{"formula": "amorphous Si3N4 with surface densities of 4.3 NH2 and 4.3 NH per nm²", "case": "reaction N-H* + SiHCl3 → N-SiHCl2* + HCl, at a gas pressure of 10 Pa, in a 1.16 nm² simulation cell", "xc": "transition-state theory on optB88-vdW//r²SCAN+rVV10", "remark": "r2SCAN+rVV10 missed its lab check on sticking probabilities; includes a surface proton's move; its edge-sharing tetrahedra may be unusually reactive; one patch of a glass that a learned potential made; the adsorbed by-product has given its proton to another atom; the slab has a lower form", "log10 of net reaction events per site per second at 150 °C, disregarding competing reactions": 3.7, "log10 of net reaction events per site per second at 250 °C, disregarding competing reactions": 2.8, "log10 of net reaction events per site per second at 350 °C, disregarding competing reactions": 2.2, "log10 of net reaction events per site per second at 450 °C, disregarding competing reactions": 1.8}
{"formula": "bare Mo(110)", "case": "reaction C4H11OSi* + H2 → SiMe3(OMe) + H* at a full inhibitor layer of methoxytrimethylsilane (bound by SiMe3(OMe) → SiC4H11O* + ½ H2; 2.6 per nm²), 1.54 nm² cell, gas at 10 Pa", "xc": "transition-state theory on optB88-vdW//r²SCAN+rVV10", "remark": "r2SCAN+rVV10 missed its lab check on layers' densities and losses; a barrierless path may exist; a higher saddle may lie on the way; a lower path may exist; the adsorbed molecule has a nearly broken bond; the saddle covers only part of the step", "log10 of net reaction events per site per second at 150 °C, disregarding competing reactions": -6.5, "log10 of net reaction events per site per second at 250 °C, disregarding competing reactions": -2.7, "log10 of net reaction events per site per second at 350 °C, disregarding competing reactions": -0.2, "log10 of net reaction events per site per second at 450 °C, disregarding competing reactions": 0.5}
{"formula": "a-TiO2 with a surface OH coverage of 4.1 per nm²", "case": "reaction MoCl5 → MoCl4* + Cl* at a full inhibitor layer of acetic acid (bound by AcOH + OH* → C2H3O2* + H2O; 4.1 per nm²), at a gas pressure of 10 Pa, in a 1.46 nm² simulation cell", "xc": "transition-state theory on HSE06-D3(BJ)//r²SCAN+rVV10", "remark": "not checked against measurements; one patch of a glass that a learned potential made; the product can fall back, so it assumes a further step that takes 1 s; with estimated vibrations", "log10 of net reaction events per site per second at 250 °C, disregarding competing reactions": -8.7, "log10 of net reaction events per site per second at 400 °C, disregarding competing reactions": -9.9, "log10 of net reaction events per site per second at 550 °C, disregarding competing reactions": -10.6}
{"formula": "amorphous HfO2 with 6.7 OH per nm²", "case": "reaction [C5HF6O2]* + HfCp(NMe2)3 → NMe2* + [C5HF6O2]Hf(C5H5)(NMe2)2* (HfCp(NMe2)3 = (cyclopentadienyl)tris(dimethylamido)hafnium) at a full inhibitor layer of hexafluoroacetylacetone (enol) (bound by Hhfac + OH* → C5HO2F6* + H2O; 2.5 per nm²), less one molecule per cell,, 1.19 nm² cell, gas at 10 Pa", "xc": "transition-state theory on rev-vdW-DF2//r²SCAN+rVV10", "remark": "not checked against measurements; from a constrained structure, not a true saddle; one patch of a glass that a learned potential made; the product can fall back, so it assumes a further step that takes 1 s; the reference layer relaxed to a lower form; with estimated vibrations", "log10 of net reaction events per site per second at 150 °C, disregarding competing reactions": -23.9, "log10 of net reaction events per site per second at 250 °C, disregarding competing reactions": -21.1, "log10 of net reaction events per site per second at 350 °C, disregarding competing reactions": -20.8}
{"formula": "a-Al2O3 with a surface OH coverage of 7.2 per nm²", "case": "reaction O-H* + MoO2Br2 → O-MoOBr2(OH)*, at a gas pressure of 10 Pa, in a 1.11 nm² simulation cell", "xc": "transition-state theory on HSE06-D3(BJ)//r²SCAN+rVV10", "remark": "r2SCAN+rVV10 missed its lab check on sticking probabilities; includes a surface proton's move; one patch of a glass that a learned potential made; the product can fall back, so it assumes a further step that takes 1 s; the slab has a lower form; with estimated vibrations", "log10 of net reaction events per site per second at 150 °C, disregarding competing reactions": -8.3, "log10 of net reaction events per site per second at 250 °C, disregarding competing reactions": -6.6, "log10 of net reaction events per site per second at 350 °C, disregarding competing reactions": -5.7, "log10 of net reaction events per site per second at 450 °C, disregarding competing reactions": -6.5}
{"formula": "Co (0001), bare", "case": "reaction Ru(tmm)(CO)3 → Ru(tmm)(CO)2* + CO* (Ru(tmm)(CO)3 = tricarbonyl(trimethylenemethane)ruthenium) at a full inhibitor layer of 3-hexyne (bound by hexyne → C6H9* + ½ H2; 3.4 per nm²), at a gas pressure of 10 Pa, in a 1.47 nm² simulation cell", "xc": "transition-state theory on r²SCAN+rVV10", "remark": "not checked against measurements; from a constrained structure, not a true saddle; the top may be a constrained point on the way into the layer; with estimated vibrations", "log10 of net reaction events per site per second at 150 °C, disregarding competing reactions": -25.8, "log10 of net reaction events per site per second at 250 °C, disregarding competing reactions": -21.4, "log10 of net reaction events per site per second at 350 °C, disregarding competing reactions": -18.3}
{"formula": "W (110), bare", "case": "reaction Ru(EtCp)2 → C14H17Ru* + H* (by C-H scission; Ru(EtCp)2 = bis(ethylcyclopentadienyl)ruthenium) at a full inhibitor layer of acetylacetone (enol) (bound by Hacac → C5H7O2* + ½ H2; 2.7 per nm²), less one molecule per cell,, at a gas pressure of 10 Pa, in a 1.48 nm² simulation cell", "xc": "transition-state theory on r²SCAN+rVV10", "remark": "not checked against measurements; a spectator ligand has slipped on or left its metal; assumes that the H is carried off; with estimated vibrations", "log10 of net reaction events per site per second at 150 °C, disregarding competing reactions": 4.2, "log10 of net reaction events per site per second at 250 °C, disregarding competing reactions": 4.1, "log10 of net reaction events per site per second at 350 °C, disregarding competing reactions": 4.1}
{"formula": "F-terminated TiN(111) (a full F monolayer on the sites of the next N layer)", "case": "reaction F* + SiMe3(NMe2) → NMe2* + SiMe3F (SiMe3(NMe2) = (dimethylamino)trimethylsilane), at a gas pressure of 10 Pa, in a 0.93 nm² simulation cell", "xc": "transition-state theory on optB88-vdW//r²SCAN+rVV10", "remark": "r2SCAN+rVV10 missed its lab check on sticking probabilities; a higher saddle may lie on the way; a structure isn't fully relaxed", "log10 of net reaction events per site per second at 150 °C, disregarding competing reactions": -33.6, "log10 of net reaction events per site per second at 250 °C, disregarding competing reactions": -27.9, "log10 of net reaction events per site per second at 350 °C, disregarding competing reactions": -24.0, "log10 of net reaction events per site per second at 450 °C, disregarding competing reactions": -21.2}